Simulation summary

Compound & Symmetry & System & Functional & Calculated band gap [eV] \\
\hline
orthorhombic YPtAlGe & Cmcm & under biaxial strain of -3% in the (001) plane & BEEF-vdW & 0.00 \\
hexagonal YTa7O19 & P-6c2 & (0001) biaxial strain, ε∥ = +1.5%, ε⊥ = 0 & r2SCAN+rVV10 & 3.71 \\
tetragonal Ti2FeCo9 & P4/mmm & - & DFT (PBEsol) & 0.00 \\
cubic ScIr2Ga & Fm-3m & - & hybrid DFT (HSE06) & 0.00 \\